Task: estimate the HSE06+D3(BJ) result for hexagonal Ga4Se3S (P63mc) (uniaxial strain ε = -1.2% along [1-100]).
Answer: calculated energy band gap 1.94 eV

Q: What does DFT-HSE06 give for M-YNbO4?
A: The calculated energy band gap is 5.27 eV.
In the lab, it shows an optical gap of 4.3 eV (luminescence excitation spectrum).

Task: estimate the r2SCANh result for tetragonal CrPt2In (P4/mmm) ((001) plane strained biaxially by -1.2%).
Answer: calculated energy band gap 0.00 eV

Task: estimate the DFT-HSE06 result for monoclinic Sr2FeCuO4 (C2/m) (at p = 3 GPa).
Answer: calculated energy band gap 2.46 eV

Q: What does AM05 give for tetragonal LuFeNO (P4/mmm) (up-down-up-down spin configuration)?
A: The calculated energy band gap is 0.00 eV.

Q: What does WC give for L12 Pt3In (under uniaxial strain of +1.6% in the [110] direction, other dimensions fixed)?
A: The calculated energy band gap is 0.00 eV.
As measured, unstrained Pt3In (Cu3Au type, Pm-3m) has a band gap of 0 eV (a metal, no gap).

Task: estimate the DFT-r2SCAN result for monoclinic VNi2Si (P21/m).
Answer: calculated energy band gap 0.00 eV

Task: estimate the DFT-HSE06 result for triclinic AgHg2ScSe2S2 (P1).
Answer: calculated energy band gap 1.70 eV

Task: estimate the r2SCAN+SOC result for orthorhombic LaPdSn2 (Cmcm).
Answer: calculated energy band gap 0.00 eV

Task: estimate the DFT (LDA) result for Fe6InSb (P4/mmm) (+1.2% biaxial strain in the (001) plane).
Answer: calculated energy band gap 0.00 eV

Q: What does DFT-HSE06 give for rhombohedral Sb2S3 (R-3c)?
A: The calculated energy band gap is 1.92 eV.
As measured, Sb2S3 (antimonite, Pnma) has a band gap of 1.7 eV.

Task: estimate the evGW0@r2SCAN result for double perovskite Cs2AgAsCl6 (Fm-3m).
Answer: calculated energy band gap 2.42 eV